Calculated properties

CCSD(T) with measured sublimation enthalpies run on deposition reaction Rh(CH2CHCH2)(CO)2 + 8 H2O → Rh + 5 CO2 + 21/2 H2 (solid Rh, all other species gaseous) finished: 298 K reaction enthalpy = 2.02 eV
rev-vdW-DF2 run on HI decomposition (HI* → H* + I*) over Cl-modified Ir(111) with 7.8 Cl adatoms per nm², slab cell with a surface area of 1.03 nm² (remark: this method missed its lab check on clean surfaces' barriers; the search may have missed a lower arrangement of the layer; any barrier to entering the layer is left out) finished: transition-state energy referenced to the vapor-phase reactant = -0.14 eV
r2SCAN+rVV10 run on Sn_4 cluster on Ru(0001) fully covered with H occupying the fcc hollow sites, most stable flat-lying geometry finished: minimum Sn–Sn distance within the cluster = 3.08 angstrom, shortest interatomic distance to Ru in the surface = 2.67 angstrom, Bader charge transfer from the cluster to the support (positive when the cluster loses electrons) = 1.44 e, net Hirshfeld spin moment of the cluster = 0.0 Bohr magnetons, E_adh (vs. isolated cluster at its as-adsorbed geometry, positive if bound) = 6.28 eV
RPBE//rev-vdW-DF2 run on CH3CHCH* → CH3CCH* + H* on Si/Ti-terminated Ti5Si3(0001) (remark: the program warned about an electronic state; no saddle, as the path falls straight to the products) finished: peak energy of the proposed reaction pathway with respect to the adsorbed reactant = 0.02 eV
HSE06 run on θ-Al2O3 (C2/m), F on O's site next to F on O's site, charge -1, spin 1/2, on the O site with 3 Al at a mean 1.83 Å and the O site with 3 Al at a mean 1.79 Å, about C1 symmetry, nucleus: O with 3 Al at 1.75 to 1.90 Å, 3.06 Å from the atom with the most spin finished: ¹⁷O A_iso = -40.6 MHz, axial component of the ¹⁷O hyperfine tensor, (A∥ − A_iso)/2 = -4.83 MHz, e²qQ/h for ¹⁷O = 2.72 MHz, electric field gradient asymmetry parameter = 0.37, N↑ − N↓ in the atom's Voronoi cell = 0.039 electrons, Ns↑ − Ns↓ in the atom's PAW sphere = 0.004 electrons
one-shot HSE06 on r2SCAN+rVV10 orbitals and geometries run on antipolar o-HfO2 (211) film (Pbca, freestanding, 5 cation layers thick), indices based on a 10.0 × 5.2 × 5.0 Å unit cell, F substituted for 4 O per 89 Å² on each face, 2 F per O removed (remark: this method missed its lab check; the k-mesh can miss a band edge) finished: bulk-referenced ionization potential (average of the two surfaces) = 9.12 eV
r2SCAN on r2SCAN+rVV10 geometries run on α-cristobalite SiO2(101) with 4.9 single silanols per nm², O atom (in H2IO3Si; bonded to 2 O) of the adsorbed product of the step O-SiH2I* + O3 → O-SiHI(OOOH)* (earlier: SiH2I2 binds at O-H and loses I as HI), coverage 0.61 per nm² (remark: the product may have lower forms; less sure, as electrons probably drifted into a level that the hole pulls down) finished: QTAIM charge of O in the presence of the core hole, including the hole's charge = 0.06 e, Bader electrons gained by the adsorbate upon core-hole creation (overestimates the charge transfer) = 0.12
r2SCAN on HSE06 geometries run on diamond cubic Si (Fd-3m), complex formed by Au at a substitutional site and interstitial vanadium, charge -1, spin 3/2, about C3v symmetry, nucleus: Si with 4 Si at 2.34 to 2.36 Å, 5.97 Å from the atom with the most spin, mean of 3 alike (remark: sensitive to the k-mesh; the isotropic part lacks core polarization) finished: Si-29 contact hyperfine constant = -5.75 MHz, silicon-29 dipolar hyperfine coupling constant (A∥ − A_iso)/2 = -0.45 MHz
r2SCAN ΔSCF on r2SCAN+rVV10 geometries run on bare Pnma-NiSi(010) (shortest cell edge along b), C atom (bonded to 3 H and B, and to Ni of the surface) of intact adsorbed BMe3, surface concentration Γ = 0.89 nm⁻² (remark: its lab check passed, but had no case like this; the thin slab distorts; the surface is metastable, as it has a lower form) finished: EB(C 1s) (EF = 0, calibrated to one experimental line) = 284.07 eV
r2SCAN+rVV10 run on a free-standing (111) film of 3 cation layers cut from polar orthorhombic (Pca21) Hf0.5Zr0.5O2, polar axis c, Hf and Zr in alternate planes, with 4 × (O replaced by 2 F) on each face per 45 Å² cell (remark: not checked against measurements; it may have no barrier to the lower form; only metastable; the k-mesh can miss a band edge) finished: E_vac − E_CBM at the negative polar face = 5.26 eV
PBEsol on HSE06 geometries run on alpha-GaN, Fe_Ga–Ge_Ga complex, charge +1, spin 5/2, about Cs symmetry, nucleus: Fe with 4 N at 1.95 to 2.01 Å, part of the defect and with the most spin (remark: transition-metal guests' couplings missed their lab check; the orbital term is left out, and may be large) finished: isotropic ⁵⁷Fe hyperfine coupling constant A_iso = -11.1 MHz, ⁵⁷Fe dipolar hyperfine parameter A_dip (A∥ = A_iso + 2A_dip) = 0.08 MHz
HSE06 on r2SCAN geometries run on amorphous oxide of Ga and Zn in the atomic ratio 1:5, Zn atom (bonded to 4 O; 2.59 Å from the defect) at an O vacancy with one H 2.1 Å away (charge -1; as H on metal; the missing O was bonded to 1 Ga and 2 Zn; the metals nearest to the vacant site are Ga at 1.4 Å, Zn at 1.7 Å, Zn at 1.7 Å, Zn at 2.9 Å and Ga at 3.2 Å) (remark: such values missed their lab check; a learned potential made the glass; metals trap two of the electrons, and in HSE06 such forms are almost never as stable as charge +1) finished: C_Q (e²qQ/h) of ⁶⁷Zn = -17.9 MHz
PBEsol run on a-Si3N4 with NH2 and NH surface densities of 4.3 and 4.3 nm⁻², band of the N-H stretch of NH bonded to two Si (one mode per cell) at the reacting site before the step N-H* + Hf(NMe2)4 → N-Hf(NMe2)3* + HNMe2, 1.2 nm² per periodic cell (remark: not checked against measurements; one small patch, and a learned potential made the glass; rough, from few k-points) finished: IIR per cell (in-plane, x + y) = 5.8 km/mol
r2SCAN+rVV10 run on initially clean InP(110) after adsorption of 1.4 Cl atoms per nm², reaction HCl(g) → Cl(surface) + 1/2 H2(g), 1.47 nm² slab cell (remark: this method missed its lab check on metals; a rebuilt layer, which a real surface needn't reach) finished: mean energy change of the reaction on going from zero to this coverage = -0.83 eV
r2SCAN ΔSCF on r2SCAN+rVV10 geometries run on hydroxylated monoclinic ZrO2(-111) surface (4.5 bridging OH/nm²), Cl atom (bonded to Si, and to Zr of the surface; accepting an H bond from O) of intact adsorbed SiH2Cl2, surface concentration Γ = 0.75 nm⁻² (remark: not checked against measurements; at best metastable, as a reacted form is lower; a bond of the surface opens) finished: EB(Cl 2p3/2) − EB(Cl 2p3/2, Cl bonded to Si in SiH2Cl2 gas) = -3.35 eV, initial-state contribution to the Cl 2p3/2 core-level shift relative to Cl bonded to Si in gas-phase SiH2Cl2 = -1.51 eV, final-state contribution to the Cl 2p3/2 core-level shift relative to Cl bonded to Si in gas-phase SiH2Cl2 = -1.84 eV
r2SCAN+rVV10 run on short-circuited Ti(0001)/wurtzite ZnO(0001)/Ti(0001) capacitor, 8 cation monolayers, hcp Ti strained to match the film in-plane, single-domain (remark: not checked against measurements; an electrode reconstructed; an interface reacted; carriers spilled into the film in r2SCAN+rVV10, so barriers and fields reflect a pinned band edge, not the interface) finished: zero-field OOP polarization of the mid-film geometry (layered-hexagonal ref.) = 87.1 μC/cm², electric flux density at the center of the film = 88.8 μC/cm²
PBEsol on HSE06 geometries run on 4H-SiC, Ti_Si–O_i complex, 4H polytype, charge +1, spin 1/2, on the quasi-cubic site of Si, about Cs symmetry, nucleus: C with 4 Si at 1.88 to 1.89 Å, 2.9 Å from the atom with the most spin, mean of 2 alike finished: A_iso(¹³C) = 11.0 MHz, ¹³C anisotropic hyperfine parameter b (A∥ = a + 2b) = 5.12 MHz, N↑ − N↓ in the atom's Voronoi cell = 0.047 electrons
r2SCAN+rVV10 run on clean rutile GeO2(110) surface after O → 2 Br exchange at 2.8 O sites per nm², 1.07 nm² slab cell (remark: sensitive to the slab's thickness) finished: number of broken back bonds per cell = 0
r2SCAN ΔSCF on r2SCAN+rVV10 geometries run on clean (111) surface of platinum, C atom (in CH3; bonded to 3 H, and to Pt of the surface) of the adsorbed product of the step GaMe3 → GaMe2* + Me*, surface concentration Γ = 0.94 nm⁻² (remark: not checked against measurements; the program warned about the relaxation's electronic state; the product may have lower forms) finished: C 1s CLS (ref.: C bonded to 3 H and Ga in GaMe3 gas, WF of adsorbate-free surface added) = -0.85 eV, initial-state part of the C 1s shift (relative to C bonded to 3 H and Ga in gaseous GaMe3, after adding the adsorbate-free surface's work function) = 1.98 eV, final-state (screening) part of the C 1s shift (relative to C bonded to 3 H and Ga in gaseous GaMe3, after adding the adsorbate-free surface's work function) = -2.83 eV
r2SCAN+rVV10 on rev-vdW-DF2 geometries run on bare TiO2(110) in the rutile structure, ordered monolayer of the phosphonic acid C11H25O4P (R-PO(OH)2 → RPO3H* + H*, R = 11-hydroxyundecyl, H* on a surface anion), 5.23 molecules/nm², 2 per cell (remark: not checked against measurements; sensitive to the slab's thickness; not every molecule is bonded to the surface; protons moved, so the layer isn't quite the equation's product) finished: average reaction energy per adsorbate (uncoated surface and gas as reference, negative = favourable) = -3.01 eV
LAK on r2SCAN geometries run on amorphous In-Ga-Zn oxide (In:Ga:Zn = 2:3:1), O atom (bonded to 2 In, 1 Ga and 1 Zn; 3.40 Å from the defect) at an O vacancy (charge 0; the missing O was bonded to 2 In and 2 Ga; nearest metals Ga at 1.6 Å, In at 1.8 Å, In at 2.5 Å, Ga at 2.8 Å and Zn at 2.9 Å) (remark: such values missed their lab check; a learned potential made the glass) finished: C_Q (e²qQ/h) of ¹⁷O = 1.68 MHz
r2SCAN+rVV10 + transition-state theory with a kT/h prefactor run on regular Ge-O bond near the interface of HfO2 on Ge(001), 0.0 Å into the Ge from interface 1, the upper (001) face of Ge against HfO2, total charge 0, reaction: Ge-O + H2 → Ge-H + H-O (remark: one path at one site in one model; the bonds that change differ from those named; an end point may not be fully relaxed; not checked against measurements) finished: log10 of the ZPE-corrected forward rate constant in s⁻¹ at 125 °C = -8.6, log10 of the ZPE-corrected forward rate constant in s⁻¹ at 400 °C = 0.4, log10 of the reverse-reaction rate per second with zero-point vibrational energy correction, 125 °C = -5.7, log10 of the reverse-reaction rate per second with zero-point vibrational energy correction, 400 °C = 2.1
RPBE run on isolated In adatom on Pd(100) (remark: the same calculation in r2SCAN+rVV10 missed its lab check on metal adatoms; the slab's magnetism may be an artefact) finished: ΔE_ads from the free atom (negative = exothermic) = -3.423 eV
r2SCAN+rVV10 run on clean (110) surface of molybdenum, band of the C-H stretch of CH3 bonded to C (the higher in wavenumber of 2 such; one mode per cell) at the reacting site before the step Et* + H* → C2H6 (earlier: C2H6 dissociates at a bond to H), 1.1 nm² per periodic cell (remark: not checked against measurements) finished: IR intensity per cell from the dynamic dipole normal to the surface = 6.7 km/mol
optB88-vdW//rev-vdW-DF2 run on reaction Hf(MeCp)(NH)* → Hf(MeCp)* + NH* on Hf/N-terminated HfN(100) (remark: the same calculation in rev-vdW-DF2 missed its lab check) finished: barrier height from the adsorbed reactant to the transition state = 2.32 eV
r2SCAN run on amorphous In-Ga oxide (In:Ga = 1:2), O atom (bonded to 2 In and 1 Ga; 3.76 Å from the defect) at interstitial H (charge +1; as a hydroxyl; nearest metals Ga at 2.4 Å, In at 2.8 Å, Ga at 2.8 Å, In at 3.0 Å and Ga at 3.1 Å) (remark: not checked against measurements; a learned potential made the glass; without the cell's charged background, about 0.2 eV higher per unit of positive charge; with the core hole its sign may differ) finished: O 1s XPS binding energy shift (initial-state approximation) referenced to the mean of all O sites in the defect-free film = 0.18 eV, initial-state contribution to the O 1s binding energy shift, referenced to the same atom with no defect present = 0.22 eV
HSE06-D3(BJ)//r2SCAN+rVV10 run on F/Si0.5Ge0.5(100)-(2×1) at a coverage of one F on each dimer atom, etch step (*Ge)(*Si)(*SiF)GeF + HF(g) → (*Ge)(*Si)GeF2 + *SiHF (HF breaking the Ge-Si dimer bond), reacting Ge with initial Ge–F 1.75 Å, Ge–Si 2.40 and 2.47 Å and Ge–Ge 2.44 Å, 2.47 Å bond cleaved, 1.22 nm² supercell (remark: r2SCAN+rVV10 missed its lab check on barriers; one random arrangement of the alloy) finished: Ea (from the adsorbed state) = 1.72 eV, saddle-point energy relative to the separated-reactant asymptote = 1.25 eV, reverse barrier = 1.88 eV